Computed values

Formula  Space group  System  Method  Remark  Result
amorphous In-Zn oxide (In:Zn = 1:2)  -  In atom (with a share of the trapped electrons; neighbours O at 2.14, 2.19, 2.31 and 2.33 Å; nearest metal Zn at 2.87 Å; 5.55 Å from the defect) at interstitial H (charge -1; as a hydroxyl; nearest metals Zn at 2.4 Å, Zn at 2.5 Å, In at 2.6 Å, In at 2.6 Å and In at 2.8 Å)  r2SCAN meta-GGA  not checked against measurements; a learned potential made the glass; it may ionize in a larger cell; metals trap two of the electrons, and in HSE06 such forms are almost never as stable as charge +1; includes a lasting rearrangement of the glass; without the cell's charged background, about 0.2 eV higher per unit of positive charge; with the core hole its sign may differ  initial-state In 1s core-level binding energy shift relative to the In average in the defect-free film 0.23 eV; In 1s binding energy shift without final-state effects, relative to the same atom in the absence of the defect 0.11 eV
amorphous In-Ga-Zn oxide (In:Ga:Zn = 1:1:2)  -  O atom (bonded to 1 Ga and 2 Zn; 2.87 Å from the defect) at interstitial H (charge +1; as a hydroxyl; nearest metals Zn at 2.2 Å, Zn at 2.5 Å, Zn at 2.5 Å, In at 2.7 Å and Zn at 3.1 Å)  r2SCAN meta-GGA  not checked against measurements; a learned potential made the glass; without the cell's charged background, about 0.2 eV higher per unit of positive charge; with the core hole its sign may differ  initial-state O 1s core-level binding energy shift relative to the O average in the defect-free film -0.59 eV; O 1s binding energy shift without final-state effects, relative to the same atom in the absence of the defect 0.09 eV
La3Ge3Cl2  #12  r2SCAN structure, axes b < c < a  PBEsol + Boltzmann transport with a constant mean free path  not checked against measurements; without dispersion, so weakly bound layers or chains may lie too far apart  three-axis-averaged transverse orbital Δρ/ρ(0) at Bℓ = 100 T nm (ℓ the mean free path) 2.7 %; three-axis-averaged transverse orbital Δρ/ρ(0) at Bℓ = 1000 T nm (ℓ the mean free path) 57 %; orbital LMR at B × MFP = 100 T nm (mean of three axes) 1.4 %; orbital LMR at B × MFP = 1000 T nm (mean of three axes) 20 %
SF6 adsorbed on the clean InP(110) surface  -  coverage 0.68 per nm², intact  HSE06-D3//r2SCAN+rVV10  the same calculation in r2SCAN+rVV10 missed its lab check; at best metastable, as a reacted form is lower in r2SCAN+rVV10  adsorption energy (negative if bound) -0.29 eV